formula & symmetry & system & functional & remark & total energy with respect to the P4/nmm configuration with 17% unlike-atom pairs [meV/atom] \\
\hline
IrCo & #129 & ordering with P4/nmm symmetry, 50% of pairs unlike & PBE & doubtful & 0.269 \\